crystal	symmetry	case	theory	work function [eV]
PtNiAl2	P21	(100) surface, 14.2 Å film	PBE	4.46
L11 CuNi(112̄0) surface	-	6.3 Å thick film	PBE	4.53
Y2Sc2Si3	P-6m2	(11-20) surface, 11.8 Å film	PBE	3.30
Cu3Au-type HfRh₃(111) surface	-	9.0 Å thick film	r2SCAN	4.60